Calculated properties

BaIrGe3 (space group I4mm)
functional: r2SCAN meta-GGA
density of states within about 0.4 eV of the Fermi energy: 0.378 states/eV per atom

FrAuI2Cl (space group I4/mmm), (100) surface, 8.1 Å film
functional: HISS
calculated lowest direct bandgap: 2.338 eV

Ga4Al3P4As3 (space group Cm), neutral P-on-Ga antisite (site 3 of 4), 42-atom cell
functional: HSEsol
calculated width of the largest electronic gap close to EF: 1.069 eV
calculated E_gap (HOMO-LUMO): 0.667 eV

monoclinic Mo2Ti3WC6 (space group C2/m, no. 12)
functional: r2SCAN meta-GGA
unit cell dimension a: 10.23 Å
cell length b: 3.055 Å
lattice constant c: 8.666 Å

MgNi2Si2 (space group I4/mmm)
functional: vdW-DF3-opt2
density of states within about 0.2 eV of the Fermi energy: 0.501 states/eV per atom

(100)-oriented tetragonal SnIn2ZnSr surface (space group I4mm, no. 107), 4.7 Å thick film
functional: r2SCAN meta-GGA
remark: doubtful
density of states within about 0.2 eV of the Fermi energy: 0.573 states/eV per atom

rhombohedral ordered Zr1.5Ti1.5Ir (space group R32, no. 155)
functional: vdW-DF3-opt2
calculated band gap: 0.00 eV

monoclinic CoRu8Mo5 (space group Cm, no. 8), substitutional W on the Mo site (next to 8 Mo and 4 Ru), sublattice concentration 1/15
functional: HSE12s
density of states within about 0.4 eV of the Fermi energy: 0.762 states/eV per atom

(010)-oriented orthorhombic Mn2TaB4 surface (space group Immm, no. 71), 7.8 Å thick film
functional: HSE06 hybrid DFT
remark: doubtful
work function Φ: 4.83 eV

monoclinic Nb2PdS6 (space group C2/m, no. 12), neutral H interstitial, 27-atom cell, chemical potentials of the pure elements
functional: rev-vdW-DF2
remark: doubtful: it includes the strain energy of another functional's geometry
formation enthalpy: 0.05 eV

(010)-oriented orthorhombic ordered Ta0.6Nb0.4C surface (space group Immm, no. 71), 6.7 Å thick film
functional: DFT (PBEsol)
work function Φ: 3.58 eV

(11-20)-oriented rhombohedral Ni3Pd surface (space group R-3m, no. 166), 6.4 Å thick film
functional: vdW-DF2
remark: doubtful: it includes the strain energy of another functional's geometry
surface energy per unit area: 1.23 J m-2